Computed values

adsorbate-free Ru (0001) facet, surface Ru atom (bonded to 9 Ru, and to Al of the adsorbate; level with the adsorbate-free surface's top heavy atom) beside intact adsorbed AlCl3, coverage 0.99 per nm² by r2SCAN ΔSCF on r2SCAN+rVV10 geometries (remark: its lab check passed, but had no case like this; at best metastable, as a reacted form is lower) → core-level Ru 3d5/2 binding energy (from the Fermi level, calibrated to one measured line) 279.53 eV, core-level Ru 3d5/2 binding-energy shift (relative to the substrate's own line) -0.47 eV, initial-state part of the Ru 3d5/2 shift (relative to the substrate's own line) -0.47 eV, final-state (screening) part of the Ru 3d5/2 shift (relative to the substrate's own line) 0.00 eV
clean RuAl(110) slab, surface Ru atom (bonded to 6 Al and 4 Ru; level with the surface's top heavy atom; one of 8 alike) by r2SCAN ΔSCF on r2SCAN+rVV10 geometries (remark: its lab check passed, but had no case like this; its calibration, in a metal, may not carry over) → core-level Ru 3d5/2 binding energy (from the Fermi level, calibrated to one measured line) 278.53 eV